{"compound": "amorphous InGaZnO4 generated with a cooling rate of 3 K/ps", "system": "In atom (bonded to 5 O and 1 H; to 6 O without the defect; 2.06 Å from the defect) at an O vacancy holding one H (charge +1; as H on metal; the missing O was bonded to 2 In and 1 Zn; nearest metals Zn at 1.8 Å, In at 2.1 Å, In at 2.1 Å, Ga at 3.3 Å and Zn at 3.5 Å)", "method": "r2SCAN", "remark": "such values missed their lab check, which had only other elements; a learned potential made the glass; the sign means little, as η is near 1", "¹¹⁵In NQCC (C_Q) [MHz]": 71, "η (EFG)": 0.90}
{"compound": "In-Ga-Zn oxide (amorphous, 3:1:2 metal atomic ratio)", "system": "In atom (bonded to 6 O; 2.45 Å from the defect) at interstitial H (charge -1; as a hydroxyl; nearest metals Zn at 2.2 Å, In at 2.5 Å, In at 2.7 Å, Ga at 3.3 Å and Ga at 3.3 Å)", "method": "HSE06 on r2SCAN geometries", "remark": "such values missed their lab check, which had only other elements; a learned potential made the glass; the structure isn't a minimum in HSE06; it may ionize in a larger cell; metals trap two of the electrons, and in HSE06 such forms are almost never as stable as charge +1; includes a lasting rearrangement of the glass", "¹¹⁵In NQCC (C_Q) [MHz]": 311}
{"compound": "In-Ga-Zn oxide (amorphous, 2:1:1 metal atomic ratio)", "system": "In atom (bonded to 6 O; 3.86 Å from the defect) at an O vacancy (charge 0; the missing O was bonded to 3 In and 1 Ga; nearest metals In at 1.8 Å, Ga at 1.9 Å, In at 2.6 Å, In at 3.4 Å and In at 3.6 Å)", "method": "LAK on r2SCAN geometries", "remark": "such values missed their lab check, which had only other elements; a learned potential made the glass", "¹¹⁵In NQCC (C_Q) [MHz]": -197}
{"compound": "amorphous In-Ga-Zn oxide (In:Ga:Zn = 1:2:1)", "system": "In atom (bonded to 5 O; 3.63 Å from the defect) at an O vacancy holding two H (charge 0; as two H on metals; the missing O was bonded to 1 In, 2 Ga and 1 Zn; nearest metals Ga at 1.8 Å, Ga at 2.1 Å, In at 2.1 Å, Zn at 2.6 Å and Zn at 3.6 Å)", "method": "LAK on r2SCAN geometries", "remark": "such values missed their lab check, which had only other elements; a learned potential made the glass", "¹¹⁵In NQCC (C_Q) [MHz]": 242}
{"compound": "amorphous indium gallium oxide with an atomic In:Ga ratio of 3:1", "system": "In atom (bonded to 5 O; 3.42 Å from the defect) at interstitial H (charge -1; as a hydroxyl; nearest metals In at 2.6 Å, In at 2.6 Å, In at 3.2 Å, Ga at 3.2 Å and In at 3.3 Å)", "method": "HSE06 on r2SCAN geometries", "remark": "such values missed their lab check, which had only other elements; a learned potential made the glass; it may ionize in a larger cell; metals trap two of the electrons, and in HSE06 such forms are almost never as stable as charge +1", "¹¹⁵In NQCC (C_Q) [MHz]": 205}
{"compound": "amorphous In-Zn oxide (In:Zn = 1:1)", "system": "In atom (bonded to 5 O; 2.12 Å from the defect) at an O vacancy (charge 0; the missing O was bonded to 4 In; nearest metals In at 1.9 Å, In at 2.1 Å, In at 2.2 Å, In at 2.4 Å and Zn at 3.5 Å)", "method": "LAK on r2SCAN geometries", "remark": "such values missed their lab check, which had only other elements; a learned potential made the glass; it may ionize in a larger cell", "¹¹⁵In NQCC (C_Q) [MHz]": -254}
{"compound": "In-Ga-Zn oxide (amorphous, 4:2:3 metal atomic ratio)", "system": "In atom (neighbours O at 2.01, 2.08 and 2.08 Å; H at 1.83 Å; nearest metal Ga at 3.17 Å; 1.83 Å from the defect) at an O vacancy holding one H (charge -1; as H on metal; the missing O was bonded to 2 In and 2 Zn; nearest metals In at 2.1 Å, Zn at 2.2 Å, Zn at 2.3 Å, In at 2.4 Å and In at 2.8 Å)", "method": "r2SCAN", "remark": "such values missed their lab check, which had only other elements; a learned potential made the glass; it may ionize in a larger cell; metals trap two of the electrons, and in HSE06 such forms are almost never as stable as charge +1; the sign means little, as η is near 1", "¹¹⁵In NQCC (C_Q) [MHz]": -153, "η (EFG)": 0.89}
{"compound": "In-Ga-Zn oxide (amorphous, 10:1:1 metal atomic ratio)", "system": "In atom (bonded to 5 O at 2.07 to 2.20 Å), melt-quench model no. 2, without defects", "method": "HSE06 on r2SCAN geometries", "remark": "such values missed their lab check, which had only other elements; a learned potential made the glass", "¹¹⁵In NQCC (C_Q) [MHz]": -168}
{"compound": "In-Ga-Zn oxide (amorphous, 5:1:3 metal atomic ratio)", "system": "In atom (bonded to 6 O; to 5 O without the defect; 3.40 Å from the defect) at an O vacancy (charge +2; the missing O was bonded to 3 In and 1 Zn; nearest metals In at 2.3 Å, In at 2.7 Å, Zn at 2.7 Å, In at 2.8 Å and In at 3.4 Å)", "method": "HSE06 on r2SCAN geometries", "remark": "such values missed their lab check, which had only other elements; a learned potential made the glass; includes a lasting rearrangement of the glass", "¹¹⁵In NQCC (C_Q) [MHz]": -342}
{"compound": "amorphous indium zinc oxide with an atomic In:Zn ratio of 5:1", "system": "In atom (bonded to 6 O; 2.80 Å from the defect) at interstitial H (charge +1; as a hydroxyl; nearest metals In at 2.5 Å, In at 2.7 Å, In at 2.8 Å, In at 2.8 Å and In at 2.9 Å)", "method": "r2SCAN", "remark": "such values missed their lab check, which had only other elements; a learned potential made the glass", "¹¹⁵In NQCC (C_Q) [MHz]": 197, "η (EFG)": 0.64}
{"compound": "amorphous In-Ga-Zn oxide (In:Ga:Zn = 3:1:1)", "system": "In atom (with a share of the trapped electrons; neighbours O at 2.15, 2.18, 2.21, 2.22 and 2.25 Å; nearest metal In at 2.89 Å; 2.55 Å from the defect) at interstitial H (charge -1; as a hydroxyl; nearest metals Zn at 2.3 Å, Zn at 2.5 Å, In at 2.5 Å, In at 2.8 Å and Ga at 3.0 Å)", "method": "r2SCAN", "remark": "such values missed their lab check, which had only other elements; a learned potential made the glass; metals trap two of the electrons, and in HSE06 such forms are almost never as stable as charge +1; includes a lasting rearrangement of the glass", "¹¹⁵In NQCC (C_Q) [MHz]": 132, "η (EFG)": 0.76}